Computed values

MACE-MPA-0 (machine-learned potential) gives AlIn2YN4 (I4/mmm) a bulk elastic modulus of 175 GPa.

SevenNet-l3i5 (machine-learned potential) gives TiMoN2 (P63/mmc) a bulk elastic modulus of 253 GPa.